Calculated properties

Crystal & Case & Theory & Remark & Ni 2p3/2 core-level binding energy relative to E$_F$ (calibrated against one experimental peak) [eV] & ΔBE(Ni 2p3/2) vs. the substrate peak [eV] & Initial-state contribution to the Ni 2p3/2 core-level shift relative to the substrate peak [eV] & Final-state (screening) contribution to the Ni 2p3/2 binding energy shift from the substrate line [eV] \\
\hline
clean (110)-oriented NiAl surface & surface Ni atom (bonded to 6 Al and 3 Ni, and to C of the adsorbate; 0.1 Å below the adsorbate-free surface's top heavy atom; one of 2 alike) beside reacted CF (split into C (on Al and Ni) and F (on Al)), coverage 1.08 per nm² & r2SCAN ΔSCF on r2SCAN+rVV10 geometries & its lab check passed, but had no case like this; other products may be lower & 853.07 & 0.20 & 0.32 & -0.12 \\